IrPtTe₆ in R3̄ was studied in DFT (r2SCAN), where its cell parameter a equals 6.607 angstrom and its cell length c equals 16.29 angstrom.
TiTaNbRh (110) in P4mm (d_slab = 9.0 Å) was studied in DFT-PBEsol, where its E_surf equals 2.45 J m⁻².
Within DFT-PBEsol, Y₅PtAu₄ (101) in P4/mmm (d_slab = 10.4 Å) is found to have an E_surf of 1.39 J m⁻².
The Sb_Mn defect in theta-MnN in I4/mmm (substituted fraction x = 1/16) was studied in PET-OMat-S (machine-learned potential) (remark: doubtful), where its substitutional energy equals 4.07 eV.
The neutral v_Sr defect in Sr₂CuO₂Cl₂ in I4/mmm (simulation box of 35 atoms) was studied in optPBE-vdW, where its density of states N(E) averaged over approximately EF ± 0.4 eV equals 0.279 states/eV per atom.
Within DFT (r2SCAN), the Ga_Pt defect in PtCu₃ in P6₃/mmc (dopant: Ga, 16.7%) is found to have a density of states N(E) averaged over approximately EF ± 0.4 eV of 0.300 states/eV per atom.
AgCu₉ (010) in C2/m (d_slab = 7.2 Å) was studied in DFT-PBEsol, where its electron work function equals 4.65 eV.
Co₂Cu₅ (112̄0) in R3̄m (d_slab = 6.2 Å) was studied in DFT (r2SCAN), where its electron work function equals 4.41 eV.
BaSr2TeS2 in Cc was studied in DFT (r2SCAN), where its hole eff. mass (directional harmonic avg.) equals 0.557 m0, its G_VRH equals 25.60 GPa, its VRH-averaged elastic modulus E equals 63.68 GPa, its ΔH_mix relative to BaSr₂S₃ (C2/c) and BaSr₂Te₃ (C2/c) equals 48.48 meV/atom, its Poisson's ratio (Hill) equals 0.244 and its polycrystalline longitudinal elastic wave velocity vl equals 4.222 km/s.
Within vdW-DF-cx, a (100) film of Ti2ZnAl3 (about 8 Å thick (on the ordered crystal's own axes)) is found to have an electron work function of 4.26 eV.
A two-dimensional (2D) nanosheet of IrPS₃Se in C2/m (1 layer thick) was studied in HISS+SOC, where its calculated Eg equals 3.15 eV.
A sheet of SnGeTe2 in Pmc21 (3 layers) was studied in MGGAC (remark: doubtful), where its EA equals 3.49 eV.
MnFeAu₄Pd₃ in Cm was studied in r2SCAN+rVV10, where its total magnetic moment per atom equals 0.91 Bohr magnetons per atom.
The neutral v_O defect (site 1 of 3) in La₂Ti₂O₇ in C2/m (simulation box of 33 atoms) was studied in hybrid DFT (HSE06), where its mean outward displacement of first-shell atoms from the defect site equals -0.112 angstrom and its largest displacement of a host atom equals 0.165 angstrom.
Sr₂Ni₂Sn₂N (010) in C2/m (d_slab = 6.2 Å) was studied in DFT (r2SCAN), where its mean nearest-neighbor separation equals 2.220 angstrom, its film thickness (nucleus to nucleus) equals 4.357 angstrom and its closest atom–atom distance equals 1.698 angstrom.
SrCa₂P₂ in P3̄m1 was studied in DFT (r2SCAN), where its volume per atom equals 28.7 A^3/atom.